compound & symmetry & system & experimental value & theory & long-wavelength refractive index (IPA) & long-wavelength birefringence in the independent-particle approximation \\
\hline
CdP2O6 & I-4 & gap: HSE06, wavelength: 589, thickness: 500 & - & r2SCAN with independent particles and HSE06's gap, at long wavelengths & 1.57 & 0.028 \\
Ba2IrTaO6 & Fm-3m & gap: HSE06, wavelength: 589, thickness: 500 & - & r2SCAN with independent particles and HSE06's gap, at long wavelengths & 2.29 & 0.000 \\
monoclinic MgIn$_{2}$O$_{2}$Cl$_{4}$ & C2/m & gap: HSE06, wavelength: 589, thickness: 500 & - & r2SCAN with independent particles and HSE06's gap, at long wavelengths & 1.82 & 0.056 \\
tetragonal YLF (LiYF$_{4}$) & I4$_{1}$/a & gap: HSE06, wavelength: 589, thickness: 500 & refractive index 1.4 (tetragonal, at 1000 nm, average over directions) & r2SCAN with independent particles and HSE06's gap, at long wavelengths & 1.48 & 0.013 \\